Ge:HfO2 in the antipolar Pbca phase, 25 cation% Ge, fully relaxed, single Hf24Ge8O64 SQS by r²SCAN (remark: not checked against measurements) => shortest pseudocubic lattice parameter 5.005 Å, second-longest pseudocubic lattice parameter 5.046 Å, pseudocubic long-axis length 5.123 Å
Al-Nb co-doped m-HfO2 (P21/c), 12.5 cat% Al and 12.5 cat% Nb, fully relaxed, single Hf24Al4Nb4O64 SQS by LDA (remark: not checked against measurements) => shortest pseudocubic lattice parameter 4.990 Å, second-longest pseudocubic lattice parameter 5.041 Å, pseudocubic long-axis length 5.210 Å
Sr:HfO2 in the antipolar Pbca phase, 3.12 cation% Sr, with compensating V_O on 1.56% of O sites, Hf31SrO63 SQS supercell, one configuration, matched to the polar phase's (111) plane at 0% biaxial strain, own lowest-energy orientation by GGA-PBEsol (remark: not checked against measurements) => shortest pseudocubic lattice parameter 5.012 Å, second-longest pseudocubic lattice parameter 5.071 Å, pseudocubic long-axis length 5.237 Å
tetragonal P42/nmc Hf0.5Zr0.5O2 with Al substituting 6.25% of the cation sites and charge-compensating vacancies on 1.56% of the O sites, Hf15Zr15Al2O63 SQS supercell, one configuration, matched to the polar phase's (111) plane at -3% biaxial strain, own lowest-energy orientation by GGA-PBEsol (remark: not checked against measurements; the tetragonal cell is distorted, and is tetragonal only on average) => shortest pseudocubic lattice parameter 5.062 Å, second-longest pseudocubic lattice parameter 5.077 Å, pseudocubic long-axis length 5.260 Å
monoclinic (P21/c) Hf0.5Zr0.5O2 with Cd on 3.12% of the cation sites and compensating vacancies on 1.56% of the O sites, stress-free, one quasi-random Zr16Hf15CdO63 cell by LDA (remark: not checked against measurements) => shortest pseudocubic lattice parameter 5.076 Å, second-longest pseudocubic lattice parameter 5.162 Å, pseudocubic long-axis length 5.241 Å
tetragonal (P42/nmc) HfO2 with Sc on 12.5% of the cation sites and Ta on 12.5% of the cation sites, stress-free, one quasi-random Hf24Sc4Ta4O64 cell by HSE (remark: not checked against measurements; the tetragonal cell is distorted, and is tetragonal only on average) => shortest pseudocubic lattice parameter 5.053 Å, second-longest pseudocubic lattice parameter 5.059 Å, pseudocubic long-axis length 5.214 Å
tetragonal P42/nmc Hf0.5Zr0.5O2 with Ba substituting 3.12% of the cation sites and charge-compensating vacancies on 1.56% of the O sites, Zr16Hf15BaO63 SQS supercell, one configuration, matched to the polar phase's (111) plane at -1% biaxial strain, own lowest-energy orientation by r²SCAN (remark: not checked against measurements; the tetragonal cell is distorted, and is tetragonal only on average) => shortest pseudocubic lattice parameter 5.115 Å, second-longest pseudocubic lattice parameter 5.138 Å, pseudocubic long-axis length 5.168 Å
Ti-doped tetragonal Hf0.5Zr0.5O2 (P42/nmc) with 6.25% of the cation sites substituted, Hf15Zr15Ti2O64 SQS supercell, one configuration, matched to the polar phase's (111) plane at +1% biaxial strain, own lowest-energy orientation by r2SCAN+rVV10 (remark: not checked against measurements) => shortest pseudocubic lattice parameter 5.040 Å, second-longest pseudocubic lattice parameter 5.078 Å, pseudocubic long-axis length 5.215 Å